r2SCAN+U predicts that Cu$_{3}$Zn(P$_{2}$O$_{7}$)$_{2}$ [P2$_{1}$/c] has a formation energy from the elements of -1.96 eV atom⁻¹.
r2SCAN+rVV10 gives Sr$_{3}$TeSe$_{2}$ [Immm] a compression modulus of 42 GPa.
r2SCAN gives Li$_{3}$GaAl$_{2}$O$_{6}$ [C2/m] a CBM effective mass of 0.55 m₀.
r2SCAN gives Pt5TlP [P4/mmm] a compression modulus of 212 GPa.
r2SCAN predicts that B2 TiCu [Pm-3m] has an imaginary part of the interband dielectric function at 3 eV of 10 and an imaginary part of the interband dielectric function at 5 eV of 15.
r2SCAN with spin–orbit coupling predicts that CrPTe [P213] has a μ$_{orb}$ of Cr (spins ∥ a) of -0.014 μB.
r2SCAN gives Ti$_{5}$Nb$_{2}$Mo$_{4}$ [P-1] a Ti 3d partial density of states at the Fermi level per eV per Ti atom of 1.42, a Nb 4d partial density of states at the Fermi level per eV per Nb atom of 0.87 and a Mo 4d partial density of states at the Fermi level per eV per Mo atom of 0.68.
r2SCAN predicts that Ca$_{3}$Cu$_{3}$Ga$_{8}$ [C2/m] has an ε$_{1}$ at 633 nm of -14 and an imaginary part of the dielectric function at 633 nm of 23.